DFT results

| crystal | symmetry | case | method | remark | result |
|---|---|---|---|---|---|
| Pt2Nb | - | slab cut parallel to the (110) plane, about 10 Å thick, with Ti for the outermost Nb | GAM | - | N(E) within ~0.2 eV of EF 0.623 states/eV per atom |
| Fe8S4TeSe3 | I4mm, no. 107 | - | PET-OMat-S (machine-learned potential) | doubtful: it includes the strain energy of another functional's geometry | ΔHf -0.37 eV per atom |
| YNaSSe | R3m, no. 160 | (11-20) facet, 8.0 Å film | HSE06 | - | mean distance to the closest neighbouring atom 2.691 Å; film thickness t from the outermost nuclear positions 6.446 Å; closest atom–atom distance 2.589 Å |
| InAlBa3O6 | Cmcm, no. 63 | - | MACE-MPA-0 (machine-learned potential) | - | ΔHf -2.58 eV per atom |
| ZrLa2MgO6 | P21/c, no. 14 | - | r²SCAN+D3(BJ) | doubtful | electron band mass 2.77 m₀ |
| MgCd3Te4 | Pm | neutral Cd vacancy (site 3 of 3), 32-atom cell | DD-r²SCANH | doubtful | total spin magnetic moment of the cell 2 μ_B |
| Cu3V2O8 | P21/c | F substituting for O (site 1 of 4), 1 in 16 | PBEsol | not the ground state | N(E) within ~0.4 eV of EF 0.311 states/eV per atom; maximum site-projected spin moment 0.565 μ_B |
| HgNa3F6 | R3, no. 146 | Cu_{i} (q = 0), 30-atom cell | r²SCAN+D4 | - | N(E) within ~0.4 eV of EF 0.032 states/eV per atom; spin polarization ratio near the Fermi energy -22.46 %; total spin magnetic moment of the cell 2 μ_B; maximum site-projected spin moment 1.194 μ_B |